Crystal & Theory & Remark & d$_{min}$(Al–Mo), adsorbate Al to surface Mo [Å] & d$_{min}$(F–Mo), adsorbate F to surface Mo [Å] & Internal Al-C bond length of the adsorbate [Å] & Internal C-H bond length of the adsorbate [Å] & Internal Al-F bond length of the adsorbate [Å] \\
\hline
Al(CH3)F2 adsorbed on Mo(110) & rev-vdW-DF2 & some starts fell apart, so it may be short-lived & 2.80 & 2.22 & 1.95 & 1.10 & 1.79 \\